DFT results

Formula & Symmetry & Method & Average Bader atomic charge, Nb [e] & Average Bader atomic charge, Si [e] \\
\hline
NbSi₂ & P6₂22, #180 & DFT (r2SCAN) & 0.90 & -0.45 \\